formula & space group & case & functional & remark & result \\
\hline
Ti$_6$RhCu & Cmmm & - & vdW-DF3-opt2 & - & N(E) within ~0.4 eV of E$_F$ 1.138 states/eV per atom \\
Pd$_4$Mg$_3$Al & Im$\bar{3}$m & - & WC & - & N(E) within ~0.4 eV of E$_F$ 0.370 states/eV per atom \\
Pt$_2$PdMn$_3$ & P3m1 & without spin polarization & rev-vdW-DF2 & - & N(E) within ~0.4 eV of E$_F$ 1.458 states/eV per atom \\
Ba$_7$Sb$_3$N$_2$ & I4/mmm & at a pressure of 1.5 GPa & DFT-r2SCAN & - & N(E) within ~0.4 eV of E$_F$ 0.549 states/eV per atom \\
Zr4Ir3RhPt4Zn4 & P-43m & - & DFT-PBEsol & - & N(E) within ~0.4 eV of E$_F$ 0.555 states/eV per atom \\
Zr$_4$S$_5$Se$_2$Te & P3m1 & at a pressure of 2 GPa & SCAN & doubtful: the average over energy may be far from the value at the Fermi level itself, and can even change the other way & N(E) within ~0.4 eV of E$_F$ 0.392 states/eV per atom \\
silver(I) arsenate & P$\bar{4}$3n & at a pressure of 4 GPa & SG4 & - & N(E) within ~0.4 eV of E$_F$ 0.311 states/eV per atom \\
HgFe & P4/mmm & on the lattice of PtFe & LDA+SOC & - & N(E) within ~0.4 eV of E$_F$ 1.753 states/eV per atom; maximum site-projected spin moment 1.810 Bohr magnetons; highest atom-resolved orbital moment m$_L$ in absolute value 0.029 Bohr magnetons \\
güggenite (MgCu$_2$O$_3$) & - & shear strain of +3% between the [100] and [001] directions & DFT-PBEsol & - & N(E) within ~0.4 eV of E$_F$ 0.359 states/eV per atom; strain energy 1.493 meV atom⁻¹; τ 1.607 GPa \\
lanthanum & I4/mmm & - & DFT-HSE06 & - & N(E) within ~0.4 eV of E$_F$ 1.413 states/eV per atom \\
La3Cu & Pnma & - & DFT-r2SCAN & - & N(E) within ~0.4 eV of E$_F$ 1.177 states/eV per atom; E − E(Cmcm) 4.46 meV atom⁻¹ \\
orthorhombic CdCu₄O₆Pb & Pmm2 & - & PBEsol+U & - & N(E) within ~0.4 eV of E$_F$ 0.313 states/eV per atom \\
FePdSe4 & R-3 & - & DFT-r2SCAN & - & N(E) within ~0.4 eV of E$_F$ 0.584 states/eV per atom; energy difference ΔE with respect to the P21/c ordered configuration 14.99 meV atom⁻¹ \\
C$_{14}$H$_{14}$N$_4$Se$_6$ & P$\bar{1}$ & - & rVV10 & - & N(E) within ~0.4 eV of E$_F$ 0.144 states/eV per atom \\
Si$_5$C & P2/m & (001) plane strained biaxially by -2.25% & DFT (LDA) & - & N(E) within ~0.4 eV of E$_F$ 0.129 states/eV per atom \\
CrAu3 & Pm-3m & spins up-up-down & DFT-r2SCAN & - & N(E) within ~0.4 eV of E$_F$ 0.348 states/eV per atom; spin polarization near the Fermi level 0.96 %; maximum site-projected spin moment 3.931 Bohr magnetons; total energy with respect to the solution started from parallel spins 26.62 meV per Cr atom \\
ScTiMn$_2$Cu$_8$Ga$_4$ & I4/mmm & - & DFT-PBEsol & - & N(E) within ~0.4 eV of E$_F$ 0.372 states/eV per atom; spin polarization near the Fermi level 7.04 %; maximum site-projected spin moment 3.492 Bohr magnetons \\
Y5Nb2O12 & C2/m & - & vdW-DF-cx & - & N(E) within ~0.4 eV of E$_F$ 0.083 states/eV per atom \\
NbMo3Se6Te2 & P3m1 & +0.8% biaxial strain in the (0001) plane & r2SCAN+D3(BJ) & doubtful: the average over energy may be far from the value at the Fermi level itself, and can even change the other way & N(E) within ~0.4 eV of E$_F$ 0.242 states/eV per atom \\
TaPb$_2$ & Fddd & - & WC & - & N(E) within ~0.4 eV of E$_F$ 0.543 states/eV per atom \\
FeCu$_2$Al$_4$ & R3m & ordered R3m structure with 75% unlike-atom pairs & DFT-r2SCAN & doubtful: the average over energy may be far from the value at the Fermi level itself, and can even change the other way & N(E) within ~0.4 eV of E$_F$ 0.371 states/eV per atom \\
Pd$_6$Te$_5$S & R32 & - & DFT-r2SCAN & - & N(E) within ~0.4 eV of E$_F$ 0.521 states/eV per atom \\
Ca$_2$LaAg$_2$In$_7$ & R$\bar{3}$m & - & DFT-PBEsol & - & N(E) within ~0.4 eV of E$_F$ 0.431 states/eV per atom \\
Zr3Ta5N6 & C2/m & on the lattice of Ta5Nb3N6 & DFT-PBEsol & - & N(E) within ~0.4 eV of E$_F$ 0.412 states/eV per atom; arithmetic mean of the Voigt and Reuss shear moduli 154.9 GPa; Hill-averaged Young's modulus 405.4 GPa; VRH Poisson's ratio 0.308; isotropic aggregate V$_P$ 6.588 km s⁻¹; aggregate shear-wave velocity V$_S$ 3.467 km s⁻¹ \\